Al₃Sc (Pm3̄m, #221), isolated 1.89 nm thick (111) slab, thickness: 8 atomic layers, top-side adsorbate: ordered O at 3.5 atoms/nm², temperature: 300 K, transport direction: [101̄], partitioning: atomic-sphere projection; r2SCAN; ballistic conductance projected onto layer 6 from the top (Al + Sc), normalized to the total 11.0 %; ballistic conductance projected onto layer 7 from the top (Al + Sc), normalized to the total 14.7 %; ballistic conductance projected onto layer 8 from the top (Al + Sc), normalized to the total 16.1 %
Ru (P6₃/mmc, #194), isolated 1.07 nm thick (0001) slab, thickness: 5 atomic layers, top-side adsorbate: ordered O at 7.9 atoms/nm², temperature: 300 K, transport direction: [112̄0], partitioning: atomic-sphere projection; r2SCAN; fraction of the ballistic conductance carried by the adsorbed O atoms 1.3 %; ballistic conductance projected onto layer 1 from the top, normalized to the total 22.3 %; ballistic conductance projected onto layer 2 from the top, normalized to the total 18.8 %; ballistic conductance projected onto layer 3 from the top, normalized to the total 16.7 %; ballistic conductance projected onto layer 4 from the top, normalized to the total 16.9 %; ballistic conductance projected onto layer 5 from the top, normalized to the total 23.9 %